Compound, Symmetry, Case, Functional, Remark, Magnetic moment [μB per atom]
Ti4TaCrB4, P3m1, -, r²SCAN, -, 0.2
ordered PuSe0.25S0.75, Pm-3m, -, HSEsol, -, 2.8
Cs4IrS4 (cesium iridium sulfide), C2/m, "ε_[100] = -1.5%, uniaxial", HSE06, not the ground state, 0.3
MnN, I4/mmm, "+2% biaxial strain in the (100) plane, other dimensions held", mBEEF, -, 0.0